First-principles data

With PBEsol, we obtain for monoclinic SnCdCu₂Se₃Te in Cm (-1.5% biaxial strain in the (010) plane) a lowest optical phonon at the zone centre (negative if imaginary) of 41.12 cm⁻¹.
With r²SCAN, we obtain for orthorhombic TiHf₄Sc in Amm2 (-1.2% biaxial strain in the (100) plane) a lowest optical phonon at the zone centre (negative if imaginary) of 92.81 cm⁻¹.